Compound  Space group  System  Theory  Remark  Result
RbCaSbBr6  P312  -  HSE06  -  calculated smallest direct gap 3.889 eV; shear modulus (Hill average) 4.38 GPa; Young's modulus (Hill average) 11.59 GPa; elastic constant C11 22.40 GPa; elastic constant C12 12.40 GPa; elastic constant C13 7.33 GPa
Ca3Sc2O6  I4/mmm  -  LAK  -  calculated smallest direct gap 3.445 eV
trigonal Ac2SeTeH2  P-3m1  same cell size and shape as Ac2SeTeF2  r2SCAN  -  calculated smallest direct gap 2.614 eV
HfZrTiO6  P3m1  -  AM05  -  calculated smallest direct gap 2.029 eV
cubic Ba3WO6  Fm-3m  at 5 GPa  LDA  -  calculated smallest direct gap 2.653 eV
ZnAl4Sb4Te  R3m  -  PBEsol  -  calculated smallest direct gap 1.105 eV
rhombohedral SrZnSi2O6  R-3  same cell size and shape as SrZnC2O6  DD-r2SCANH  -  calculated smallest direct gap 8.261 eV
HgPb2SnS4  C2/m  -  LC-ωPBE  doubtful: the step to a band edge, which was taken from another method's bands, may not hold here  calculated smallest direct gap 4.521 eV
tetragonal KAgGaBO4  I-4  -  HSE06  -  calculated smallest direct gap 3.820 eV
rhombohedral In4Ga3P3As4  R3m  at 3 GPa  HSE06  -  calculated smallest direct gap 0.955 eV
rhombohedral Ti2PtNiSi2  R3m  under uniaxial strain of +2.4% in the [11-20] direction  LAK  -  calculated smallest direct gap 1.419 eV
monoclinic C8H18N2Te4  C2/m  (100) biaxial strain, ε = -0.75%  HSE12  -  calculated smallest direct gap 2.018 eV; hole mass (harmonic mean over directions) 0.951 m_e
hexagonal Na2CO3  P6_3/mmc  (0001) biaxial strain, ε = -1%  M06-SX  -  calculated smallest direct gap 5.270 eV
CsPbBr3  P4/mbm  -1% uniaxial strain along [001]  B3LYP  -  calculated smallest direct gap 3.169 eV
orthorhombic SnGe11  C222  -1.5% biaxial (010) strain at constant perpendicular cell length  HSE06  -  calculated smallest direct gap 0.626 eV
HgSnS  P3m1  -  HSEsol  -  calculated smallest direct gap 1.089 eV
Ba3Ga2O6  I4/mmm  -  r2SCAN  -  calculated smallest direct gap 1.926 eV
cubic LiBa4Bi3O12  Im-3m  under uniaxial strain of -2% in the [111] direction  r2SCAN  -  calculated smallest direct gap 0.989 eV
NiAs-type MgS  -  -  evGW@r2SCAN  -  calculated smallest direct gap 5.880 eV
Cd2Zr3O8  C2/m  -  HSE06  -  calculated smallest direct gap 4.960 eV
triclinic C6H12O6Re2S2  P-1  -  DD-PBE0  -  calculated smallest direct gap 4.540 eV
triclinic C16H12N8Se2  P-1  at 1.5 GPa  rVV10  -  calculated smallest direct gap 1.776 eV
monoclinic C6N6S3  P2_1  -  DD-r2SCANH  -  calculated smallest direct gap 3.206 eV
cubic Cs3SbBr6  Fm-3m  -  HSE06@PBE  -  calculated smallest direct gap 3.599 eV